Calculations on a (100) slab of ordered Ge0.5Si0.5O2 in Cmmm (12.1 Å thin film) with HSE06@PBE yield an ionization potential of 9.44 eV.
Calculations on a (11-20) slab of MoZrN2 in P-6m2 (9.0 Å thin film) with DFT (PBE) yield an E_surf of 1.45 J/m2.
Calculations on a neutral H interstitial in GaAl2PAs2 in Pm (24-atom cell) with vdW-DF (remark: doubtful) yield a total magnetic moment per cell of 0.257 μB and a largest single-site spin moment (m_max) of 0.057 μB.
With DFT (PBEsol), we obtain for the (100) surface of KCoMnAs2 in I-4m2 (3.8 Å film) a magnetic moment per atom of 0.91 μB per atom.
With DFT (PBE), we obtain for C substituting for N (site 5 of 6) in Al2GaN3 in P3m1 (1/24 substitution) a substitution energy of 3.64 eV.
Calculations on a (100) slab of ordered Ba1.5Sr0.5Bi in Immm (8.0 Å thin film) with DFT (PBE) yield a mean density of states in a window of roughly ±0.2 eV centred on E_F of 0.690 states/eV per atom.
With PBE+D3(BJ), we obtain for BiSbTe3 in P2/m an a of 7.502 Å, a cell parameter along the b axis of 4.320 Å, a c lattice constant of 10.46 Å, a ρ_calc of 7.190 g/cm³, an average distance from each atom to its closest neighbor of 3.048 Å and a β (conventional cell) of 103.4 °.
Calculations on Ge substituting for Ga in ordered Sc0.75Ga0.25N in R-3m (1/4 substitution) with DFT (PBE) yield an a of 3.156 Å, a c lattice constant of 30.70 Å, an average nearest-neighbor distance at the 6-coordinate dopant site of 2.124 Å and a ΔV_atom/V_atom of -0.471 %.
With DFT (PBE), we obtain for a (11-20) slab of dicesium oxide in R-3m (4.3 Å thin film) an ionization potential of 2.10 eV.
Calculations on ordered Cs0.25Rb0.75H in Pm-3m with SevenNet-0+D3(BJ) (machine-learned potential) yield a bulk modulus of 15 GPa.
Calculations on Zn substituting for Ga in 2H-copper(I) gallium oxide in P63/mmc (Zn doping level: 25%) with DFT (PBE) yield a total magnetic moment per cell of 1 μB and a largest single-site spin moment (m_max) of 0.241 μB.
Calculations on a neutral vacancy on the N sublattice (site 1 of 2) in Hf4CN3 in Cmmm (32-atom supercell, referenced to the pure elements) with rev-vdW-DF2 (remark: doubtful: it includes the strain energy of another functional's geometry) yield a formation energy of 3.65 eV.
With DFT (r2SCAN), we obtain for MgZn5O6 in Cm an enthalpy of formation of -1.84 eV per atom.
With hybrid DFT (HSE06), we obtain for a two-dimensional structure of ZrHf2S2Se4 an electron affinity (EA) of 4.87 eV.
With LAK, we obtain for a two-dimensional structure of iron trichloride an ionization potential of 8.15 eV.
Calculations on the (100) surface of HfO2 in P42/nmc (8.9 Å film) with HSE06@PBE yield an electron affinity (EA) of 1.40 eV. As measured, HfO2 (phase not stated) has an electron affinity of 2.7 eV.
With DFT-LDA, we obtain for ScSnGeSbSe3S2 in P3m1 (remark: doubtful: it includes the strain energy of another functional's geometry) an E_mix (ref. ScSnGeSbSe5 and ScSnGeSbS5, both P3m1) of 33.69 meV atom⁻¹.
With DFT (PBE), we obtain for Ba3Pb2Ge7 in C2/m (remark: doubtful) a mean density of states in a window of roughly ±0.4 eV centred on E_F of 0.491 states/eV per atom.
With RPBE, we obtain for Ga2AlInO6 in R3 (remark: doubtful) a harmonic average of the effective mass of holes over crystal directions of 1.527 m_e.
Calculations on K2Bi2SnS6 in P-31m with DFT-LDA yield a Debye temperature from elastic constants of 221.3 K.
Calculations on ordered Na0.75Li0.25AlO2 in C2 with DFT (PBEsol) yield a low-frequency dielectric constant of 6.8.
With DFT (PBEsol), we obtain for a neutral In-on-Al antisite defect (site 1 of 4) in Al4GaInN6 in P3m1 (36-atom supercell, referenced to the pure elements) a formation energy of 3.13 eV.
Calculations on hcp zinc metal with MS2 yield a mean density of states in a window of roughly ±0.2 eV centred on E_F of 0.186 states/eV per atom and an average v_F of 14.89 10⁵ m/s.
With AM05, we obtain for CdZn4MgO6 in P3m1 a CBM effective mass of 0.16 m_e.
Calculations on a two-dimensional structure of hexagonal gallium monosulfide (layer count 1) with PBEsol+D3 (remark: doubtful: it includes the strain energy of another functional's geometry) yield an enthalpy of formation of -0.70 eV per atom.
Calculations on a (100) slab of ordered Ga0.5Al0.5Sb in P-4m2 (19.6 Å thin film) with HSE06@PBE yield an electron affinity (EA) of 3.79 eV.
With PET-OMat-S (machine-learned potential), we obtain for a (11-20) slab of CSi7 in R3m (9.1 Å thin film) an E_surf of 0.99 J/m2.
Calculations on ordered Si0.5Ge2.5N4 in Pm with HSEsol yield a calculated widest gap in the density of states around E_F of 4.083 eV and a calculated gap between the highest occupied and lowest unoccupied levels of 4.083 eV.
With DFT-LDA, we obtain for a neutral vacancy on the As sublattice (site 1 of 7) in Al4Ga3As7 in Cm (42-atom supercell, referenced to the pure elements) (remark: doubtful: it includes the strain energy of another functional's geometry) a formation energy of 4.12 eV.
Calculations on a (0001) slab of ordered Si0.5Ge0.5 in P63/mmc (hydrogen-terminated film, 6.4 Å thick) with GLLB-SC yield a calculated band-gap energy of 2.29 eV. Experimentally, Si0.5Ge0.5 (alloy, amorphous) has an optical gap of 1.45 eV (film, hydrogenated a-Si,Ge:H, about 50 at.% Ge, glow discharge, Tauc plot).
Calculations on a (111) slab of Au3Cu in Pm-3m (9.2 Å thin film) with PBE+D3 yield a WF of 4.97 eV.
With DFT (r2SCAN), we obtain for a neutral vacancy on the Ta sublattice (site 1 of 3) in NbTa2C3 in P-6m2 (calculated in a cell of 36 atoms) an avg. 1NN radial relaxation around the defect (+ outward, − inward) of 0.082 Å and a maximum change in position of a host atom of 0.124 Å.